crystal, space group, functional, calculated VBM–CBM gap [eV]
Cs2RbKCl3F, Pm, HSE06, 6.18
MgCdS2, R3m, B1WC, 2.85
NaAg3ZrTe4, P-43m, AK13, 2.10
NbAlN2, P3m1, LDA, 0.00